Computed values

## Li3Cd in Fm-3m, No. 225
PBE+SOC results
density of states within about 0.2 eV of the Fermi energy: 0.434 states/eV per atom
Fermi velocity averaged over the Fermi surface: 7.841 10⁵ m/s

## tungstenite (WS2) in P6_3/mmc, No. 194, +3% biaxial strain in the (0001) plane, other dimensions held
rVV10 results
CBM effective mass: 0.44 m₀

## cubic perovskite BaRuO3 in Pm-3m
DFT-LDA results
density of states within about 0.4 eV of the Fermi energy: 0.705 states/eV per atom
spin polarization near the Fermi level: 2.49 %
largest local magnetic moment (spin contribution): 1.025 μB

## In2NiF4 in I4/mmm, No. 139
r2SCAN meta-GGA results
remark: not the ground state
volume: 16.5 A^3/atom

## Cd2ZnS2Se in Imm2, -2.4% uniaxial strain along [010]
DFT (PBEsol) results
lowest q = 0 optical phonon frequency ν_opt (minus sign if imaginary): 51.79 cm^-1

## ordered In0.5Ga0.25Al0.25Sb in Pmm2, No. 25
r²SCAN+D3(BJ) results
compression modulus: 51 GPa

## MnFeTi4O8 in F-43m, No. 216, -2% biaxial strain in the (001) plane
DFT (PBEsol) results
magnetic moment per atom: 0.48 μB per atom

## Mn2Pt2GaBi in R3m, No. 160, spins ferromagnetic
DFT (PBE) results
density of states within about 0.4 eV of the Fermi energy: 0.602 states/eV per atom
spin polarization near the Fermi level: -11.80 %
largest local magnetic moment (spin contribution): 3.904 μB